## a-Al2O3 (7.2 OH/nm²), reaction [C6H6N]* + Mo(C6H6)2 → [C6H6N]Mo(C6H6)* + C6H6 at a full inhibitor layer of aniline (bound by aniline + OH* → C6H6N* + H2O; 4.5 per nm²), 1.11 nm² surface unit cell, gas-phase pressure of 10 Pa
transition-state theory on rev-vdW-DF2//r2SCAN+rVV10 results
remark: not checked against measurements; a higher saddle may lie on the way; a structure isn't fully relaxed; from a constrained structure, not a true saddle; one patch of a glass that a learned potential made; the slab has a lower form; with estimated vibrations
log10 of the reaction probability per collision (250 °C): -52.6

## W (110), bare, reaction Mo(PhEt)2 → C16H19Mo* + H* (by C-H scission; Mo(PhEt)2 = bis(ethylbenzene)molybdenum) at a full inhibitor layer of 3-hexyne (bound by hexyne → C6H9* + ½ H2; 3.4 per nm²), less one molecule per cell,, 1.48 nm² surface unit cell, gas-phase pressure of 10 Pa
transition-state theory on rev-vdW-DF2//r2SCAN+rVV10 results
remark: not checked against measurements; a structure isn't fully relaxed; with estimated vibrations
log10 of the reaction probability per collision (250 °C): -3.8

## the gas-phase reaction HfCpCl3 + SiH(OSiH3)3 → Hf(Si(OSiH3)3)CpCl2 + HCl, second reactant: a molecular model of a hydride; surface modeled: silica
transition-state theory with Eckart tunneling on ωB97M-V//ωB97X-D3(BJ) results
remark: not checked against measurements; another of the model's groups binds in the highest saddle, which may lie too low
log10 of the reaction probability per collision (100 °C, high-pressure limit): -36.5
log10 of the reaction probability per collision (200 °C, high-pressure limit): -30.4
log10 of the reaction probability per collision (300 °C, high-pressure limit): -26.3
log10 of the reaction probability per collision (400 °C, high-pressure limit): -23.4

## pristine (100) surface of TiN, reaction Mo(PhEt)2 → C16H19Mo* + H* (by C-H scission, on the surface's metal atoms; Mo(PhEt)2 = bis(ethylbenzene)molybdenum) at a full inhibitor layer of ethanol (bound by EtOH → C2H5O* + ½ H2; 6.7 per nm²), 1.78 nm² surface unit cell, gas-phase pressure of 10 Pa
transition-state theory on optB88-vdW//r2SCAN+rVV10 results
remark: not checked against measurements; no saddle was found; the products lie above the transition state; with estimated vibrations
log10 of the reaction probability per collision (250 °C): -22.1